Q: What does r²SCAN+U shifted to the HSE06 gap give for BaFe2P4O14 [C2/c, No. 15]?
A: The refractive index at 589 nm for light polarized at 47° to a is 1.76, the refractive index n along [010] at λ = 589 nm is 1.77 and the n (λ = 589 nm, E at 34° to c) is 1.79.

Q: What does r²SCAN shifted to the HSE06 gap give for Fr3Na(O2)4 [I-42m]?
A: The ordinary refractive index at 589 nm is 1.60 and the RI at 589 nm (along c) is 1.63.

Task: estimate the r²SCAN shifted to the HSE06 gap result for YSc(BO3)2 [R-3].
Answer: ordinary refractive index at 589 nm 1.81 and RI at 589 nm (along c) 1.75

Q: What does r²SCAN shifted to the HSE06 gap + SOC give for Bi2Ba4O [I4/mmm, No. 139]?
A: The ordinary refractive index at 589 nm is 3.25 and the RI at 589 nm (along c) is 3.56.

Task: estimate the r²SCAN shifted to the HSE06 gap result for LuRb2Si4O10F [P21/m, No. 11].
Answer: refractive index n along [010] at λ = 589 nm 1.55, refractive index at 589 nm for light polarized at 50° to a 1.56 and n (λ = 589 nm, E at 28° to c) 1.57

Q: What does r²SCAN+rVV10 shifted to the HSE06 gap give for Na2Cd3Br8 [C2/m]?
A: The refractive index at 589 nm for light polarized at 9° to a is 1.93, the refractive index at 589 nm approximately along c* is 1.94 and the refractive index n along [010] at λ = 589 nm is 1.95.

Task: estimate the r²SCAN shifted to the HSE06 gap result for Bi2ScO4F [P4/mmm].
Answer: ordinary refractive index at 589 nm 2.26 and RI at 589 nm (along c) 2.35

Q: What does r²SCAN+rVV10 shifted to the HSE06 gap give for PdK3Cl5 [P4/mbm, No. 127]?
A: The ordinary refractive index at 589 nm is 1.75 and the RI at 589 nm (along c) is 1.85.

Q: What does r²SCAN shifted to the HSE06 gap give for Ta2CeSr2N6 [I4/mmm, No. 139]?
A: The ordinary refractive index at 589 nm is 3.79 and the RI at 589 nm (along c) is 3.18.

Q: What does r²SCAN+U+rVV10 shifted to the HSE06 gap give for MnBiNaCl6 [P-31c, No. 163]?
A: The ordinary refractive index at 589 nm is 1.98 and the RI at 589 nm (along c) is 1.91.

Task: estimate the r²SCAN shifted to the HSE06 gap result for LaK3Ge2O7 [P63/mmc, No. 194].
Answer: ordinary refractive index at 589 nm 1.65 and RI at 589 nm (along c) 1.66

Task: estimate the r²SCAN shifted to the HSE06 gap result for βII-lithium zinc silicate.
Answer: a-axis refractive index at 589 nm 1.68, refractive index n along [010] at λ = 589 nm 1.66 and RI at 589 nm (along c) 1.67

Task: estimate the r²SCAN+rVV10 shifted to the HSE06 gap result for Mg2RbCs2Br7 [I4/mmm, No. 139].
Answer: ordinary refractive index at 589 nm 1.79 and RI at 589 nm (along c) 1.80

Q: What does r²SCAN+U shifted to the HSE06 gap give for barium cerium niobate [C2/m, No. 12]?
A: The refractive index n along [010] at λ = 589 nm is 2.07, the refractive index at 589 nm for light polarized at 10° to a is 2.08 and the refractive index at 589 nm approximately along c* is 2.10.

Q: What does r²SCAN shifted to the HSE06 gap give for ULa2Na3S6 [C2/m, No. 12]?
A: The refractive index at 589 nm for light polarized at 47° to a is 1.78, the refractive index at 589 nm for light polarized at 22° to b is 2.14 and the n (λ = 589 nm, E at 41° to c) is 2.22.

Task: estimate the r²SCAN+rVV10 shifted to the HSE06 gap result for C8H8ClNO2 [P21, No. 4].
Answer: refractive index at 589 nm for light polarized at 18° to a 1.59, refractive index n along [010] at λ = 589 nm 1.94 and n (λ = 589 nm, E at 11° to c) 2.02

Task: estimate the r²SCAN shifted to the HSE06 gap result for KNaCmF6 [P-3].
Answer: ordinary refractive index at 589 nm 2.13 and RI at 589 nm (along c) 1.89

Q: What does r²SCAN+U shifted to the HSE06 gap give for M-type hexaferrite LaFe12O19?
A: The ordinary refractive index at 589 nm is 2.58 and the RI at 589 nm (along c) is 2.40.

Task: estimate the r²SCAN+U shifted to the HSE06 gap result for NiCo(PO4)2 [P21/m].
Answer: n (λ = 589 nm, E at 12° to c) 2.98, refractive index n along [010] at λ = 589 nm 1.48 and refractive index at 589 nm for light polarized at 11° to a 2.31

Task: estimate the r²SCAN+U shifted to the HSE06 gap result for WBi3O7 [C2, No. 5].
Answer: index of refraction for 589 nm light polarized perpendicular to the bc-plane 2.77, refractive index n along [010] at λ = 589 nm 2.81 and RI at 589 nm (along c) 3.45

Task: estimate the r²SCAN shifted to the HSE06 gap result for Sc2SrBa2O6 [I4/mmm, No. 139].
Answer: ordinary refractive index at 589 nm 1.97 and RI at 589 nm (along c) 2.00

Q: What does r²SCAN shifted to the HSE06 gap give for K4IO5 [I4, No. 79]?
A: The ordinary refractive index at 589 nm is 1.72 and the RI at 589 nm (along c) is 1.65.

Q: What does r²SCAN+rVV10 shifted to the HSE06 gap give for PuLaRbBr6 [P-31c, No. 163]?
A: The ordinary refractive index at 589 nm is 2.02 and the RI at 589 nm (along c) is 1.76.

Q: What does r²SCAN+rVV10 shifted to the HSE06 gap give for C10H12S4 [P-1, No. 2]?
A: The n (λ = 589 nm, E at 26° to c) is 1.68, the refractive index at 589 nm for light polarized at 6° to b is 2.14 and the refractive index at 589 nm for light polarized at 37° to a is 2.24.

Q: What does r²SCAN shifted to the HSE06 gap give for Ta2Na2SeS3 [P3m1, No. 156]?
A: The ordinary refractive index at 589 nm is 4.90 and the RI at 589 nm (along c) is 3.14.

Task: estimate the r²SCAN+rVV10 shifted to the HSE06 gap result for C6H5NO4S [P21/c, No. 14].
Answer: refractive index at 589 nm for light polarized at 33° to a 1.77, refractive index n along [010] at λ = 589 nm 1.99 and n (λ = 589 nm, E at 28° to c) 2.04

Task: estimate the r²SCAN+rVV10 shifted to the HSE06 gap result for C2H12O4S [P21/c, No. 14].
Answer: refractive index at 589 nm for light polarized at 34° to a 1.52, refractive index n along [010] at λ = 589 nm 1.57 and n (λ = 589 nm, E at 44° to c) 1.59

Task: estimate the r²SCAN+rVV10 shifted to the HSE06 gap result for C24H20N2O12 [P-1, No. 2].
Answer: refractive index at 589 nm for light polarized at 33° to a 1.57, n (λ = 589 nm, E at 53° to c) 1.90 and refractive index at 589 nm for light polarized at 20° to b 1.97

Task: estimate the r²SCAN+rVV10 shifted to the HSE06 gap result for C20H16N4O4 [P-1].
Answer: refractive index at 589 nm for light polarized at 26° to a 1.58, n (λ = 589 nm, E at 39° to c) 2.02 and refractive index at 589 nm for light polarized at 35° to b 2.24

Q: What does r²SCAN shifted to the HSE06 gap give for NpCrYO6 [P-31c, No. 163]?
A: The ordinary refractive index at 589 nm is 2.39 and the RI at 589 nm (along c) is 2.09.

Q: What does r²SCAN shifted to the HSE06 gap give for Pb2GeF8 [C2/m, No. 12]?
A: The refractive index n along [010] at λ = 589 nm is 1.64, the refractive index at 589 nm for light polarized at 3° to a is 1.67 and the refractive index at 589 nm approximately along c* is 1.67.

Task: estimate the r²SCAN+rVV10 shifted to the HSE06 gap result for VNaCsSe3 [Cmcm, No. 63].
Answer: a-axis refractive index at 589 nm 2.58, refractive index n along [010] at λ = 589 nm 3.06 and RI at 589 nm (along c) 2.56